Computed values

Crystal & Space group & Functional & Remark & Highest-frequency Γ mode without LO–TO splitting [cm-1] \\
\hline
In3Ga4Sb6As & Cm & PET-OMat-S (machine-learned potential) & without LO-TO splitting & 217 \\